Computed values

[WC] LiSc2TaO6 (space group R3, rhombohedral): volume = 11.4 Å³/atom
[LDA] TaGa (space group Cmcm): density of states within about 0.2 eV of the Fermi level = 0.223 states/eV per atom, mean Fermi velocity = 5.336 10⁵ m/s